Calculated properties

| Compound | Symmetry | Case | Theory | Remark | Result |
|---|---|---|---|---|---|
| hafnium oxide | Pca2_1 | Zr_Hf–V_Hf center | PBE0 | the host may rearrange around Zr_Hf–v_Hf(-1); Zr_Hf–v_Hf can rearrange into a lower defect | (-/2-) CTL above the VBM 2.22 eV |
| β-Si3N4 | P63/m | C on Si's site next to Mg on Si's site | PBE0 | the host may rearrange around C_Si–Mg_Si(+1) | (+/0) CTL above the VBM 0.96 eV |
| C16H13ClO2S | P-1 | point defect V_Cl | r2SCAN+rVV10 with HSE06 band edges | - | (0/-) CTL above the VBM 3.17 eV; (0/-) CTL below the CBM 0.31 eV |
| NaCl-type strontium sulfide | - | point defect Sr_i | r2SCAN+rVV10 with HSE06 band edges | further charges may be stable | (2+/+) CTL above the VBM 3.18 eV; (2+/+) CTL below the CBM 0.27 eV |
| Ca3SbBO3 | P63/mmc | O on Sb's site | DFT-HSE06 | - | (+/0) CTL above the VBM 1.48 eV; (+/0) CTL below the CBM 1.41 eV; (0/-) CTL above the VBM 2.24 eV; (0/-) CTL below the CBM 0.65 eV |
| Ca3SiO | Imma | N on Si's site | r2SCAN with HSE06 band edges | - | (+/0) CTL above the VBM 0.46 eV; (+/0) CTL below the CBM 0.13 eV |
| MgAgSb | I-4c2 | Ag on Mg's site | r2SCAN with HSE06 band edges | - | (0/-) CTL above the VBM 0.00 eV; (0/-) CTL below the CBM 0.29 eV |
| β-gallium oxide | C2/m | F_O–Hf_Ga center | PBE0 | F_O–Hf_Ga(0) has rearranged away from the named sites; at or just beyond a band edge in HSE06 | (2+/0) CTL above the VBM 4.61 eV; (2+/0) CTL below the CBM 0.29 eV |
| MgAu2F8 | P2_1/c | point defect Li_Mg | DD-RSH-CAM | further charges may be stable | (0/-) CTL above the VBM 2.38 eV; (0/-) CTL below the CBM 5.36 eV |
| NaSmSe2 | R-3m | interstitial Se | r2SCAN+rVV10 with HSE06 band edges | further charges may be stable; 4f levels left out | (2+/0) CTL above the VBM 0.40 eV; (2+/0) CTL below the CBM 2.14 eV; (0/2-) CTL above the VBM 2.43 eV; (0/2-) CTL below the CBM 0.11 eV |
| InGa2N3 | Cmc2_1 | point defect Mg_Ga | r2SCAN with HSE06 band edges | further charges may be stable | (0/-) CTL above the VBM 0.14 eV; (0/-) CTL below the CBM 2.03 eV |
| Te2Se | P63mc | Br on Se's site | r2SCAN+rVV10 with HSE06 band edges | - | (+/0) CTL above the VBM 0.80 eV; (+/0) CTL below the CBM 0.00 eV |
| w-aluminum nitride | - | Li_Al–Li_Al center | PBE0 | Li_Al–Li_Al(-4) may not be converged; Li_Al–Li_Al can rearrange into a lower defect | (3-/4-) CTL above the VBM 3.95 eV |
| chalcopyrite cadmium germanium arsenide | - | point defect Ge_Cd | DFT-HSE06 | - | (2+/+) CTL above the VBM 0.51 eV; (2+/+) CTL below the CBM 0.01 eV; (+/0) CTL above the VBM 0.52 eV; (+/0) CTL below the CBM 0.00 eV |
| Ca3Ga2P4 | C2/c | point defect V_P, Wyck. 8f, x/a = 0.15, y/b = 0.09, z/c = 0.94 | DD-RSH-CAM | further charges may be stable | (+/0) CTL above the VBM 0.93 eV; (+/0) CTL below the CBM 0.90 eV; (0/-) CTL above the VBM 1.01 eV; (0/-) CTL below the CBM 0.82 eV; (-/3-) CTL above the VBM 1.79 eV; (-/3-) CTL below the CBM 0.05 eV |
| cubic boron arsenide | - | point defect Cu_i | r2SCAN with HSE06 band edges | - | (+/0) CTL above the VBM 1.79 eV; (+/0) CTL below the CBM 0.04 eV |
| HZO | Pc | Y_Hf–Y_Hf center, ordered alloy phase | DFT-HSE06 | the host may rearrange around Y_Hf–Y_Hf(+1) | (+/0) CTL above the VBM 0.50 eV; (+/0) CTL below the CBM 5.08 eV |
| diamond cubic silicon | - | In_Si–Ni_i center | DFT-r2SCAN | - | (+/0) CTL above the VBM 0.06 eV; (0/-) CTL above the VBM 0.37 eV |
| Na3AgO2 | Ibam | point defect Mg_Na, Wyckoff position 4a (0, 0, 0.25) | DFT-HSE06 | - | (+/0) CTL above the VBM 2.08 eV; (+/0) CTL below the CBM 0.20 eV |
| CaZrV2O8 | I-4m2 | point defect Li_Ca | r2SCAN with HSE06 band edges | - | (0/-) CTL above the VBM 0.80 eV; (0/-) CTL below the CBM 3.18 eV |
| antimony trisulfide | C2/m | point defect F_S, 4i position, fractional coordinates 0.43, 0, 0.15 | DFT-HSE06 | further charges may be stable | (+/-) CTL above the VBM 1.42 eV; (+/-) CTL below the CBM 0.35 eV |
| Zn8Se7S | F-43m | point defect F_Se, 24g site at (0.5, 0.25, 0.25) | r2SCAN with HSE06 band edges | - | (+/-) CTL above the VBM 1.94 eV; (+/-) CTL below the CBM 0.53 eV |
| Ag2CdGeTeSe3 | Cm | point defect V_Ge | DFT-HSE06 | further charges may be stable | (2+/+) CTL above the VBM 0.46 eV; (2+/+) CTL below the CBM 0.24 eV |
| Ba2SiSe4 | P2_1/m | point defect V_Si | DFT-HSE06 | - | (2+/+) CTL above the VBM 0.65 eV; (2+/+) CTL below the CBM 2.60 eV; (+/0) CTL above the VBM 0.82 eV; (+/0) CTL below the CBM 2.43 eV; (0/2-) CTL above the VBM 1.44 eV; (0/2-) CTL below the CBM 1.81 eV |